First-principles data

compound & symmetry & theory & remark & result \\
\hline
W2Cu & P-3m1 & HSE & - & single-crystal elastic constant C13 152.1 GPa; single-crystal elastic constant C33 512.6 GPa; single-crystal elastic constant C44 68.14 GPa; VRH Poisson's ratio 0.347; longitudinal sound velocity vl (polycrystalline) 4.816 km/s; transverse wave speed cT in a polycrystalline solid 2.329 km/s \\
FeSc5Se6 & P-31m & r²SCAN & not the ground state & single-crystal elastic constant C13 77.11 GPa; single-crystal elastic constant C33 148.6 GPa; single-crystal elastic constant C44 65.97 GPa; highest spin magnetic moment among all atomic sites 2.899 Bohr magnetons; VRH Poisson's ratio 0.260; longitudinal sound velocity vl (polycrystalline) 4.928 km/s \\
Br4I2K2Te & I4/m & GGA-PBEsol & - & single-crystal elastic constant C13 9.94 GPa; single-crystal elastic constant C33 23.89 GPa; single-crystal elastic constant C44 6.34 GPa; VRH Poisson's ratio 0.298; longitudinal sound velocity vl (polycrystalline) 2.137 km/s; transverse wave speed cT in a polycrystalline solid 1.146 km/s \\
AsBaRh2 & R-3m & HSE & - & single-crystal elastic constant C13 37.93 GPa; single-crystal elastic constant C33 112.9 GPa; single-crystal elastic constant C44 9.64 GPa; VRH Poisson's ratio 0.361; longitudinal sound velocity vl (polycrystalline) 3.777 km/s; transverse wave speed cT in a polycrystalline solid 1.762 km/s \\
ZrTaNb & P3m1 & GGA-PBEsol & - & single-crystal elastic constant C13 115.2 GPa; single-crystal elastic constant C33 212.4 GPa; single-crystal elastic constant C44 45.87 GPa; isotropically averaged Drude plasma energy 5.160 eV; in-plane Drude plasma frequency 4.845 eV; ωp ∥ c 5.738 eV \\
Rh2ZnGa & P4/mmm & HSE & - & single-crystal elastic constant C13 145.1 GPa; single-crystal elastic constant C33 298.4 GPa; single-crystal elastic constant C44 106.6 GPa; VRH Poisson's ratio 0.294; longitudinal sound velocity vl (polycrystalline) 5.572 km/s; transverse wave speed cT in a polycrystalline solid 3.009 km/s \\
AsSeCl & R3m & rev-vdW-DF2 & - & single-crystal elastic constant C13 12.34 GPa; single-crystal elastic constant C33 35.65 GPa; single-crystal elastic constant C44 8.23 GPa; VRH Poisson's ratio 0.274 \\
KNa2RbS2 & P4mm & WC & - & single-crystal elastic constant C13 18.90 GPa; single-crystal elastic constant C33 40.06 GPa; single-crystal elastic constant C44 11.18 GPa; VRH Poisson's ratio 0.277; longitudinal sound velocity vl (polycrystalline) 4.146 km/s; transverse wave speed cT in a polycrystalline solid 2.301 km/s \\
As2NiPt & P-3m1 & HSE & - & single-crystal elastic constant C13 107.3 GPa; single-crystal elastic constant C33 263.4 GPa; single-crystal elastic constant C44 38.54 GPa; VRH Poisson's ratio 0.377; longitudinal sound velocity vl (polycrystalline) 4.429 km/s; transverse wave speed cT in a polycrystalline solid 1.968 km/s \\
As3CsMg4 & P4/mmm & GGA-PBEsol & - & single-crystal elastic constant C13 10.93 GPa; single-crystal elastic constant C33 39.77 GPa; single-crystal elastic constant C44 11.31 GPa; VRH Poisson's ratio 0.224; longitudinal sound velocity vl (polycrystalline) 3.879 km/s; transverse wave speed cT in a polycrystalline solid 2.314 km/s \\
AlB3Ga3N7 & R3m & GGA-PBEsol & - & single-crystal elastic constant C13 109.8 GPa; single-crystal elastic constant C33 621.7 GPa; single-crystal elastic constant C44 116.2 GPa; VRH Poisson's ratio 0.289; HV (empirical estimate) 17.58 GPa; longitudinal sound velocity vl (polycrystalline) 8.933 km/s \\
Be3Mg5S6Se2 & P3m1 & GGA-PBEsol & - & single-crystal elastic constant C13 40.87 GPa; single-crystal elastic constant C33 135.7 GPa; single-crystal elastic constant C44 12.60 GPa; VRH Poisson's ratio 0.353; longitudinal sound velocity vl (polycrystalline) 5.939 km/s; transverse wave speed cT in a polycrystalline solid 2.830 km/s \\
Ba2I2MgSe2 & I4/mmm & GGA-PBEsol & - & single-crystal elastic constant C13 17.18 GPa; single-crystal elastic constant C33 56.30 GPa; single-crystal elastic constant C44 9.37 GPa; VRH Poisson's ratio 0.293; longitudinal sound velocity vl (polycrystalline) 3.265 km/s; transverse wave speed cT in a polycrystalline solid 1.767 km/s \\
Ir2MoTa & I-4m2 & GGA-PBEsol & - & single-crystal elastic constant C13 231.3 GPa; single-crystal elastic constant C33 452.9 GPa; single-crystal elastic constant C44 176.0 GPa; VRH Poisson's ratio 0.299; longitudinal sound velocity vl (polycrystalline) 5.291 km/s; transverse wave speed cT in a polycrystalline solid 2.831 km/s \\
GeHfO4 & I4_1/amd & GGA-PBEsol & - & single-crystal elastic constant C13 143.9 GPa; single-crystal elastic constant C33 463.9 GPa; single-crystal elastic constant C44 92.22 GPa; VRH Poisson's ratio 0.315; longitudinal sound velocity vl (polycrystalline) 6.686 km/s; transverse wave speed cT in a polycrystalline solid 3.475 km/s \\
Gd2In3La & P4/mmm & GGA-PBEsol & - & single-crystal elastic constant C13 51.24 GPa; single-crystal elastic constant C33 93.73 GPa; single-crystal elastic constant C44 51.41 GPa; highest spin magnetic moment among all atomic sites 7.182 Bohr magnetons; VRH Poisson's ratio 0.279; longitudinal sound velocity vl (polycrystalline) 3.371 km/s \\
CsNaAsH & P3m1 & GGA-PBEsol & - & single-crystal elastic constant C13 7.32 GPa; single-crystal elastic constant C33 18.01 GPa; single-crystal elastic constant C44 7.93 GPa; VRH Poisson's ratio 0.246; longitudinal sound velocity vl (polycrystalline) 2.808 km/s; transverse wave speed cT in a polycrystalline solid 1.629 km/s \\
ordered AlP0.5As0.5 & R3m & GGA-PBEsol & - & single-crystal elastic constant C13 42.12 GPa; single-crystal elastic constant C33 153.4 GPa; single-crystal elastic constant C44 37.62 GPa; VRH Poisson's ratio 0.272; HV (empirical estimate) 6.449 GPa; longitudinal sound velocity vl (polycrystalline) 6.661 km/s \\
HfAuZn & P-6m2 & GGA-PBEsol & - & single-crystal elastic constant C13 96.87 GPa; single-crystal elastic constant C33 178.6 GPa; single-crystal elastic constant C44 42.49 GPa; isotropically averaged Drude plasma energy 5.566 eV; in-plane Drude plasma frequency 3.995 eV; ωp ∥ c 7.812 eV \\
In2NiPd & P4/mmm & HSE & - & single-crystal elastic constant C13 113.9 GPa; single-crystal elastic constant C33 167.9 GPa; single-crystal elastic constant C44 65.96 GPa; VRH Poisson's ratio 0.352; longitudinal sound velocity vl (polycrystalline) 4.337 km/s; transverse wave speed cT in a polycrystalline solid 2.070 km/s \\
Re3S6Te2W & P3m1 & rVV10 & - & single-crystal elastic constant C13 10.85 GPa; single-crystal elastic constant C33 51.44 GPa; single-crystal elastic constant C44 11.22 GPa; highest spin magnetic moment among all atomic sites 0.310 Bohr magnetons; VRH Poisson's ratio 0.303 \\
Au8Mo & I4/mmm & GGA-PBEsol & - & single-crystal elastic constant C13 170.8 GPa; single-crystal elastic constant C33 182.8 GPa; single-crystal elastic constant C44 40.97 GPa; highest spin magnetic moment among all atomic sites 1.378 Bohr magnetons; VRH Poisson's ratio 0.442; longitudinal sound velocity vl (polycrystalline) 3.330 km/s \\
RbMg4Sb3 & P4/mmm & GGA-PBEsol & - & single-crystal elastic constant C13 10.09 GPa; single-crystal elastic constant C33 33.26 GPa; single-crystal elastic constant C44 5.77 GPa; VRH Poisson's ratio 0.280; longitudinal sound velocity vl (polycrystalline) 3.235 km/s; transverse wave speed cT in a polycrystalline solid 1.788 km/s \\
Ba2Cl6Sr & P-62m & GGA-PBEsol & - & single-crystal elastic constant C13 27.28 GPa; single-crystal elastic constant C33 57.56 GPa; single-crystal elastic constant C44 20.18 GPa; VRH Poisson's ratio 0.307; longitudinal sound velocity vl (polycrystalline) 4.013 km/s; transverse wave speed cT in a polycrystalline solid 2.119 km/s \\
BeMg3S3Te & R3m & HSE12 & - & single-crystal elastic constant C13 40.60 GPa; single-crystal elastic constant C33 105.1 GPa; single-crystal elastic constant C44 21.06 GPa; VRH Poisson's ratio 0.320; longitudinal sound velocity vl (polycrystalline) 5.739 km/s; transverse wave speed cT in a polycrystalline solid 2.955 km/s \\
Al2S2Te & I4_1md & GGA-PBEsol & - & single-crystal elastic constant C13 15.04 GPa; single-crystal elastic constant C33 52.12 GPa; single-crystal elastic constant C44 21.84 GPa; VRH Poisson's ratio 0.210; longitudinal sound velocity vl (polycrystalline) 4.085 km/s; transverse wave speed cT in a polycrystalline solid 2.474 km/s \\
LiTe2Y & R3m & rVV10 & - & single-crystal elastic constant C13 16.09 GPa; single-crystal elastic constant C33 30.46 GPa; single-crystal elastic constant C44 1.89 GPa; VRH Poisson's ratio 0.421; longitudinal sound velocity vl (polycrystalline) 2.587 km/s; transverse wave speed cT in a polycrystalline solid 0.954 km/s \\
AuGeP & P3m1 & GGA-PBEsol & - & single-crystal elastic constant C13 102.0 GPa; single-crystal elastic constant C33 167.4 GPa; single-crystal elastic constant C44 51.87 GPa; VRH Poisson's ratio 0.344; longitudinal sound velocity vl (polycrystalline) 4.109 km/s; transverse wave speed cT in a polycrystalline solid 2.003 km/s \\
MgHgS2 & P-4m2 & GGA-PBEsol & - & single-crystal elastic constant C13 51.68 GPa; single-crystal elastic constant C33 64.81 GPa; single-crystal elastic constant C44 24.07 GPa; VRH Poisson's ratio 0.371; longitudinal sound velocity vl (polycrystalline) 3.999 km/s; transverse wave speed cT in a polycrystalline solid 1.810 km/s \\
H6IrPbRb & P3m1 & GGA-PBEsol & - & single-crystal elastic constant C13 7.43 GPa; single-crystal elastic constant C33 21.07 GPa; single-crystal elastic constant C44 5.71 GPa; VRH Poisson's ratio 0.281; longitudinal sound velocity vl (polycrystalline) 2.235 km/s; transverse wave speed cT in a polycrystalline solid 1.234 km/s \\
AgInPt2 & P4/mmm & LDA & - & single-crystal elastic constant C13 186.4 GPa; single-crystal elastic constant C33 260.5 GPa; single-crystal elastic constant C44 99.08 GPa; VRH Poisson's ratio 0.348; longitudinal sound velocity vl (polycrystalline) 4.346 km/s; transverse wave speed cT in a polycrystalline solid 2.100 km/s \\
AgBa2Sb & R3m & LDA & - & single-crystal elastic constant C13 17.40 GPa; single-crystal elastic constant C33 36.71 GPa; single-crystal elastic constant C44 14.18 GPa; VRH Poisson's ratio 0.324; longitudinal sound velocity vl (polycrystalline) 2.712 km/s; transverse wave speed cT in a polycrystalline solid 1.385 km/s \\